DFT results

compound, symmetry, system, method, remark, result
a Si dangling bond (backed by three N) with P in place of the Si near the interface of Si3N4 on the polar faces of Al0.25Ga0.75N, -, "5.1 Å into the amorphous Si3N4 from interface 2, the N face, (000-1), of Al0.25Ga0.75N against Si3N4", TASK, one site in one model; the glass itself may hold the carrier; the defect moves or rebonds away from this site; the same calculation in HSE06 missed its lab check, "Et − Ev (+2/0), Al0.25Ga0.75N 0.99 eV"
"indium gallium oxide (amorphous, 3 In per 1 Ga)", -, "O atom (neighbours Ga at 1.91 Å (which has 5 O), In at 2.07 Å (5 O), In at 2.17 Å (5 O); 2.17 Å from the defect) at an O vacancy (charge 0; the missing O was bonded to 3 In and 1 Ga; nearest metals In at 1.8 Å, In at 2.0 Å, Ga at 2.1 Å, In at 2.7 Å and Ga at 3.7 Å)", LAK ΔSCF on r²SCAN geometries, not checked against measurements; a learned potential made the glass; it may ionize in a larger cell, O 1s XPS binding energy shift vs. the mean over O atoms in the defect-free film 0.16 eV
reactant-complex minimum on the gas-phase potential energy surface for the protolysis GaF3 + (CH3)3CNH2 → Ga((CH3)3CNH)F2 + HF, -, spin-zero state, PW6B95-D3(BJ)//ωB97X-D3(BJ), not checked against measurements, enthalpy relative to the separated reactants at 298 K -176.5 kJ/mol
4H-SiC, P63mc, "substitutional As on the Si site next to substitutional vanadium on the Si site, Si_h–Si_k site pair, M(q = +1) = 1 μ_B, M(q = 0) = 2 μ_B", HISS, this method missed its lab check, E(+1/0) - E_VBM 1.54 eV; E_CBM - E(+1/0) 2.14 eV